Simulation summary

compound; space group; system; functional; remark; computed E_g [eV]
SrO4I2; Ccce; -; vdW-DF-cx; doubtful: it relaxed to a cell whose proportions differ from the given one's by over 8%; 0.45
W2InKO8; P-3m1; fixed RbInW2O8 cell; HSE06; -; 6.26